We ran CHGNet 0.3.0 (machine-learned potential) on Sr3HfNb2O9 [P4/mmm] (remark: without LO-TO splitting) and found that its top zone-centre optical mode is 685 1/cm.
When Ta3W3Al2C4 [P-3m1] is calculated with DFT-PBE, the wavenumber of the lowest-lying optical phonon at the Brillouin zone centre (negative if imaginary) is 44.34 1/cm.
When VPtS4 [P2/m] (at 0.5 GPa) is calculated with DFT-PBE, the electronic density of states near the Fermi level (within about 0.2 eV) is 0.418 states/eV per atom, the spin polarisation in the vicinity of the Fermi level is 75.30 % and the maximum atom-resolved spin moment is 1.116 μB.
When TlInP2 [R3m] (+1% biaxial strain in the (11-20) plane) is calculated with DFT-PBE, the strain energy E_s is 1.775 meV per atom and the mean in-plane stress (negative in compression) is 1.035 GPa.
We ran DFT (LDA) on MnFePdPt [Pmm2] (remark: not the ground state) and found that its electronic density of states near the Fermi level (within about 0.2 eV) is 1.082 states/eV per atom, its Fermi-surface average of v_F is 2.847 10⁵ m/s, its spin polarisation in the vicinity of the Fermi level is -12.06 % and its maximum atom-resolved spin moment is 3.291 μB.
We ran MACE-MPA-0 (machine-learned potential) on Ti3MoRuCo [P4mm] (+1% biaxial strain in the (001) plane) and found that its atomic volume is 14.7 A^3/atom.
When ordered Cd0.5Hg0.5Se [P3m1] is calculated with DFT-PBEsol, the atomic volume is 28.5 A^3/atom.
We ran DFT-r2SCAN on Sn2ZnS3 [P-3m1] (remark: doubtful) and found that its electronic density of states near the Fermi level (within about 0.2 eV) is 0.038 states/eV per atom.
We ran GW (G0W0 from PBE) on ordered In0.5Ga0.25Al0.25P [Cm] and found that its computed minimum direct band gap is 2.022 eV.
When zinc-blende ZnS [F-43m] (+1% biaxial strain in the (001) plane) is calculated with GW (G0W0 from LDA), the computed minimum direct band gap is 3.298 eV. In experiments on unstrained ZnS (zincblende, F-43m), the band gap is 3.8 eV (direct).
When CuFeI4 [Cm] (-4.5% biaxial strain in the (001) plane, other dimensions held) is calculated with rev-vdW-DF2, the average distance from each atom to its closest neighbor is 2.698 Å, the shortest center-to-vertex distance in the I coordination polyhedron is 2.652 Å and the largest I–ligand distance in the first coordination shell is 2.775 Å.
We ran DFT-r2SCAN on PbZrO2Se [P4/mmm] and found that its hole effective mass m_h* harmonically averaged over directions is 0.189 m_0.
We ran PBE+U on CaAgNiF6 [P-31c] and found that its formation energy per atom is -2.62 eV atom⁻¹.
We ran DFT-PBE on Ru6CN2 [P312] (remark: doubtful: it includes the strain energy of another functional's geometry) and found that its formation energy per atom is 0.40 eV atom⁻¹.
We ran DFT-PBEsol on ordered GdGe0.5Si0.5 [Amm2] and found that its atomic volume is 22.1 A^3/atom.
We ran DFT (LDA) on SnGe2O6 [C2] (remark: doubtful: it relaxed to a cell whose proportions differ from the given one's by over 8%) and found that its atomic volume is 13.2 A^3/atom.
We ran DFT-PBE on InGa3Al2P6 [Cm] (+2.4% biaxial strain in the (100) plane, other dimensions held) and found that its hole effective mass m_h* harmonically averaged over directions is 0.228 m_0, its strain energy E_s is 13.45 meV per atom and its mean in-plane stress (negative in compression) is 4.007 GPa.
When a 2D form of ordered ZrS0.5Se1.5 (on the lattice of Mo2SSe3) is calculated with DFT-r2SCAN, the workfunction is 5.46 eV.
When layered hexagonal AlN (-1.2% uniaxial strain along [0001]) is calculated with DFT-PBE (remark: doubtful), the static dielectric constant is 18.4. Measurements on unstrained AlN (P63mc) find a static permittivity of 8.7 (at 10 GHz).
When La2TiFeO6 [R-3] (+2% biaxial strain in the (0001) plane, other dimensions held) is calculated with DFT-PBEsol (remark: doubtful), the strain energy E_s is 11.25 meV per atom.
We ran PBEsol+SOC on hexagonal ReB2 [P63/mmc] (+2% uniaxial strain along [1-100]) and found that its electronic density of states near the Fermi level (within about 0.2 eV) is 0.218 states/eV per atom.
When Bi4OSe4Te [Cm] is calculated with MACE-MPA-0+D3(BJ) (machine-learned potential) (remark: without LO-TO splitting), the top zone-centre optical mode is 348 1/cm.
We ran GLLB-SC on ordered LiCd0.5Zn0.5F3 [R3] and found that its computed band gap is 7.35 eV.
When ordered K0.5Na0.5H2N [Pm] (at 3 GPa) is calculated with DFT-r2SCAN, the electron effective mass m* is 0.43 m_0.
We ran DFT-PBEsol on Hg3AsSe4I [P63mc] and found that its atomic volume is 28.6 A^3/atom.
When 15R-SiC [R3m] (+1% uniaxial strain along [0001]) is calculated with WC, the electron effective mass m* is 0.35 m_0. In the lab, unstrained SiC (15R, R3m) shows an electron mass of 1 m_e.
We ran HSE06@PBE on ordered Cd0.75Zn0.25Te0.5Se0.5 [Amm2] (-2.4% uniaxial strain along [001]) and found that its computed minimum direct band gap is 1.232 eV.
When In5AlP6 [Cm] (-2% uniaxial strain along [001]) is calculated with PBE+D3, the hole effective mass m_h* harmonically averaged over directions is 0.181 m_0.
We ran DFT-PBEsol on LaCuOS [P4/nmm] (-2% biaxial strain in the (001) plane) and found that its wavenumber of the lowest-lying optical phonon at the Brillouin zone centre (negative if imaginary) is 70.08 1/cm, its average ε_∞ is 7.679 and its polarization-averaged long-wavelength refractive index is 2.771.
We ran HSE06@PBE on SrAl2HfO6 [P4/mmm] (at 6 GPa) and found that its computed minimum direct band gap is 4.652 eV.
We ran DFT-PBE on a 2D form of Sb2SeTe2 and found that its E_vac − E_CBM is 4.02 eV.
We ran DFT-PBEsol on LuCrO3 [Pnma] (+2% biaxial strain in the (001) plane) (remark: not the ground state; doubtful) and found that its strain energy E_s is 9.065 meV per atom.